DFT results

Formula  Space group  Method  Unscreened Drude plasma energy [eV]  Energy of the lowest plasmon mode [eV]  −Re(ε)/Im(ε) at a wavelength of 633 nm  Total solar absorptance of an opaque surface [%]  Fraction of daylight transmitted by a 10-nm-thick film [%]  Energy width ΔE of the hyperbolic window [eV]
Ca3Pd2Pt  Cmmm  r2SCAN meta-GGA  3.65  10.06  1.2  32  43  0.00